Simulation summary

ScNiLiAl (Imm2, #44) by vdW-DF2 -> density of states within about 0.4 eV of the Fermi level 0.797 states/eV per atom
LaNiCuSi2 (I-4m2, #119), (1 0 0)-oriented surface, 8.2 Å thick film by HISS (remark: doubtful: it includes the strain energy of another functional's geometry) -> surface energy 1.62 J/m2
Pd2InAl (P4/mmm, #123) by r2SCAN meta-GGA -> computed band gap 0.00 eV
In3Se (R-3m, #166), (11-20)-oriented surface, 9.8 Å thick film by rev-vdW-DF2 -> computed band gap 0.00 eV
WMo3S4Se4 (Imm2, #44), S-site As (As_{S}) (next to 2 Mo and 1 W), 12.5% As doping by HSE06 hybrid DFT -> computed gap between filled and empty levels 0.000 eV
Ir2PdSn4 (R-3m, #166), Sn-site Zn (Zn_{Sn}) (6-fold site), site fraction 1/16 by DFT (PBEsol) -> substitution energy 1.12 eV
Y3Si (Pnma), neutral Y vacancy (3-fold site), 32-atom cell, Y-rich by HSE06 hybrid DFT (remark: doubtful: it includes the strain energy of another functional's geometry) -> defect formation energy 2.26 eV
LaTa2Fe3 (P4/mmm, #123), (1 1 0)-oriented surface, 6.4 Å thick film by DFT (PBEsol) -> density of states within about 0.2 eV of the Fermi level 1.153 states/eV per atom, spin polarisation near the Fermi level -48.31 %, largest spin moment on one atom 1.314 μB
Mg2MnCl6 (C2/m, #12), sheet, layer count 1 by r2SCAN meta-GGA -> computed band gap 3.17 eV
Sc6FeZn5 (Immm, #71), (0 0 1)-oriented surface, 20.6 Å thick film by r2SCAN meta-GGA -> density of states within about 0.2 eV of the Fermi level 0.676 states/eV per atom
SrZnGa (Imm2, #44) by HSE06 hybrid DFT (remark: doubtful: it includes the strain energy of another functional's geometry) -> energy of formation -0.38 eV/atom
Sc2CuGa2 (C2/m, #12), (0 1 0)-oriented surface, 8.2 Å thick film by DFT (PBEsol) -> surface energy 1.70 J/m2